Computed values

Calculations on NaTi2SbO6 in R3 with DFT (r2SCAN) yield a net magnetic moment μ of 0.00 μB per atom.
With optB86b-vdW, we obtain for ZrTeSe in P3m1 a net magnetic moment μ of 0.00 μB per atom.
Calculations on MgSrAsF in P4/nmm with DFT (r2SCAN) yield a net magnetic moment μ of 0.00 μB per atom.
With DFT-PBEsol, we obtain for In2Sb in P-3m1 a net magnetic moment μ of 0.00 μB per atom.
Calculations on Rb2P2S6 in Immm with HSE06+D3 yield a net magnetic moment μ of 0.00 μB per atom.
Calculations on KPS2 in Pnma with HSE06+D3 yield a net magnetic moment μ of 0.00 μB per atom.
Calculations on chalcopyrite-type zinc silicon diphosphide with HSE06+D3 yield a net magnetic moment μ of 0.00 μB per atom.
Calculations on ScHgF3 in Pm-3m with rev-vdW-DF2 yield a net magnetic moment μ of 0.00 μB per atom.
Calculations on Lu6YOs3 in P63mc with DFT (r2SCAN) yield a net magnetic moment μ of 0.00 μB per atom.
Calculations on TiCuS2 in Pm with r²SCAN+rVV10 yield a net magnetic moment μ of 0.25 μB per atom.
Calculations on Al2Pt3Ba in P6/mmm with DFT (r2SCAN) yield a net magnetic moment μ of 0.00 μB per atom.
With DFT (r2SCAN), we obtain for In2AgNiMgLa in Cmcm a net magnetic moment μ of 0.00 μB per atom.